Calculated properties

- SnPbSeTe (space group C2, monoclinic): r²SCAN mixing enthalpy with respect to Pmm2 Pb₂SeTe and Pmm2 Sn₂SeTe 0.859 meV per atom